DFT-PBEsol predicts that Ti3Nb2N5 [No. 166] (-1.6% biaxial strain parallel to (10-10)) has an average DOS within approximately ±0.2 eV of the Fermi level of 0.410 states/eV per atom, a strain energy per atom of 9.008 meV per atom and a half-trace of the in-plane stress tensor (compression negative) of -9.053 GPa.
r2SCAN+D3(BJ) gives InB3N4 [No. 44] (under 3 GPa pressure) an average DOS within approximately ±0.2 eV of the Fermi level of 0.034 states/eV per atom.
DFT (LDA) gives CoNi2Si6 [No. 164] ((0001) biaxial strain, ε_∥ = +1.5%, ε_⊥ = 0) an average DOS within approximately ±0.2 eV of the Fermi level of 0.214 states/eV per atom.
rev-vdW-DF2 predicts that Cu has an average DOS within approximately ±0.2 eV of the Fermi level of 0.296 states/eV per atom and an average v_F of 11.08 10⁵ m/s.
revPBE+SOC predicts that NiAs-type PtSn [P63/mmc] has an average DOS within approximately ±0.2 eV of the Fermi level of 0.374 states/eV per atom and an average v_F of 9.608 10⁵ m/s.
DFT-r2SCAN gives NbVN2 [No. 25] ((001) biaxial strain, ε_∥ = +1.6%, ε_⊥ = 0) an average DOS within approximately ±0.2 eV of the Fermi level of 0.101 states/eV per atom, a strain energy per atom of 12.77 meV per atom and a half-trace of the in-plane stress tensor (compression negative) of 12.64 GPa.
DFT-PBE gives NbW6 [Fmmm] (+1% uniaxial strain along [001]) an average DOS within approximately ±0.2 eV of the Fermi level of 0.418 states/eV per atom, a strain energy per atom of 1.720 meV per atom and an axial stress under uniaxial loading (tensile positive) of 3.361 GPa.
DFT-PBEsol predicts that NbMoRu2 [No. 123] (-0.75% biaxial strain parallel to (100)) has an average DOS within approximately ±0.2 eV of the Fermi level of 1.082 states/eV per atom, a strain energy per atom of 2.769 meV per atom and a half-trace of the in-plane stress tensor (compression negative) of -3.630 GPa.
DFT-PBE predicts that Ir2CoNiSi4 [Pm] (+5.4% shear strain between [001] and [010]) (remark: doubtful) has an average DOS within approximately ±0.2 eV of the Fermi level of 0.251 states/eV per atom.
DFT-PBE predicts that Ag2Nb2O3Se3 [No. 146] (under 4 GPa pressure) has an average DOS within approximately ±0.2 eV of the Fermi level of 0.417 states/eV per atom.
PW91 gives TiNb4C2N3 [No. 166] (remark: doubtful) an average DOS within approximately ±0.2 eV of the Fermi level of 0.402 states/eV per atom.
WC predicts that YNi2B2C [No. 139] has an average DOS within approximately ±0.2 eV of the Fermi level of 0.483 states/eV per atom.
DFT-PBE gives NiAs-type PtSb [No. 194] ((11-20) biaxial strain, ε_∥ = +2%, ε_⊥ = 0) an average DOS within approximately ±0.2 eV of the Fermi level of 0.512 states/eV per atom and a half-trace of the in-plane stress tensor (compression negative) of 4.964 GPa.
DFT-PBE gives NdFeCuSi3 [No. 187] (remark: doubtful: the average over energy may be far from the value at the Fermi level itself, and can even change the other way) an average DOS within approximately ±0.2 eV of the Fermi level of 1.319 states/eV per atom.
DFT (LDA) predicts that CaF2-type CoSi2 has an average DOS within approximately ±0.2 eV of the Fermi level of 0.330 states/eV per atom and an average v_F of 7.675 10⁵ m/s.
DFT-PBE predicts that FeCoNi [No. 10] ([001] axis strained uniaxially by -0.8%) has an average DOS within approximately ±0.2 eV of the Fermi level of 0.820 states/eV per atom, a spin polarisation near the Fermi level of -62.35 %, a largest local magnetic moment (spin contribution) of 2.643 μ_B, a strain energy per atom of 0.747 meV per atom and an axial stress under uniaxial loading (tensile positive) of -2.583 GPa.
DFT-r2SCAN gives Zn2SSe [No. 166] an average DOS within approximately ±0.2 eV of the Fermi level of 0.129 states/eV per atom.
PBE+D3(BJ) predicts that MgPb [No. 123] (+3.6% biaxial strain parallel to (001)) has an average DOS within approximately ±0.2 eV of the Fermi level of 0.439 states/eV per atom, an average v_F of 12.31 10⁵ m/s and a half-trace of the in-plane stress tensor (compression negative) of 0.538 GPa.
DFT-PBE predicts that MoC [No. 225] (at the lattice parameters of VC) has an average DOS within approximately ±0.2 eV of the Fermi level of 0.525 states/eV per atom.
DFT-PBE gives Au2In [No. 194] an average DOS within approximately ±0.2 eV of the Fermi level of 0.246 states/eV per atom.
DFT-r2SCAN gives Fe2ZrSi2 [No. 139] (-1.2% biaxial strain parallel to (001)) an average DOS within approximately ±0.2 eV of the Fermi level of 0.806 states/eV per atom.
DFT (LDA) predicts that TaTiPd2Si4 [No. 6] has an average DOS within approximately ±0.2 eV of the Fermi level of 0.353 states/eV per atom.
DFT-PBEsol predicts that InGa4N3Sb2 [No. 8] has an average DOS within approximately ±0.2 eV of the Fermi level of 0.133 states/eV per atom.
DFT-PBE gives TiNbO4 [No. 119] (+0.8% biaxial strain parallel to (001)) an average DOS within approximately ±0.2 eV of the Fermi level of 0.585 states/eV per atom, a spin polarisation near the Fermi level of 68.82 %, a largest local magnetic moment (spin contribution) of 0.443 μ_B, a strain energy per atom of 1.166 meV per atom and a half-trace of the in-plane stress tensor (compression negative) of 2.057 GPa.